Computed values

* adsorbed AlH(CH3)2 on Al3Sc(111) (mixed Al/Sc termination, N(CH3)2 precoverage 4.3 nm⁻²), slab area 1.16 × 10⁻¹⁴ cm² per cell: rev-vdW-DF2 minimum bond length from adsorbed-species hydrogen to surface scandium 2.03 Å, Al–C bond distance in the adsorbate 1.99 Å, Al–H bond distance in the adsorbate 1.68 Å